[r2SCAN+rVV10] pseudomorphic Mo overlayer on W(110) at 1 ML coverage (remark: the added element's arrangement is assumed): work function = 4.69 eV
[r2SCAN+rVV10 on rescaled PBEsol geometries] molybdenum disilicide, (2 2 -1) free surface, C11b structure, unreconstructed, vicinal to (110), second lowest-energy edge termination in PBEsol at midway chemical potentials, whose least coordinated atom is Si with 5 neighbours, stoichiometric (remark: not checked against measurements): work function = 4.33 eV
[PBEsol] cubic molybdenum (#229), (211) surface, unreconstructed (remark: not checked against measurements): work function = 4.18 eV; vs lab value: work function = 4.6 eV (bcc, single crystal, (211) face, clean surface, relative to the tip's average work function, probe-hole field emission microscopy)
[r2SCAN on r2SCAN+rVV10 geometries] clean (100) surface of ZrN: work function = 2.30 eV
[rev-vdW-DF2] tetragonal tantalum trialuminide (#139), (213) surface, outer planes as cut: Al/Al/Al/Ta at depths of 0.0/0.4/0.7/1.1 Å, axes: 3.8 × 3.8 × 8.6 Å (remark: not checked against measurements): work function = 4.47 eV; vs lab value: Al3Ta (phase not stated): work function = 3 eV (1500 K, approximate)
[optB88-vdW//rev-vdW-DF2] tetragonal copper dialuminide (#140), (101) surface, outer planes as cut: Cu/Al/Al/Cu at depths of 0.0/0.3/1.5/1.9 Å, axes: 6.0 × 6.0 × 4.9 Å (remark: not checked against measurements): work function = 4.44 eV
[LDA on rescaled PBEsol geometries] hexagonal ruthenium (#194), (30-34) surface, unreconstructed, terrace ending in a close pair of planes, vicinal to (10-11), second lowest-energy edge termination in PBEsol, whose least coordinated atom is Ru with 7 neighbours (remark: not checked against measurements): work function = 5.13 eV; vs lab value: Ru (hcp, P63/mmc): work function = 4.71 eV (298 K)
[RPBE//rev-vdW-DF2] tetragonal pentamolybdenum trisilicide (#140), (100) surface, outer planes as cut: Mo2/Si2/Mo2/Mo2Si2 at depths of 0.0/0.6/1.4/2.2 Å, axes: 9.7 × 9.7 × 4.9 Å (remark: not checked against measurements): work function = 4.41 eV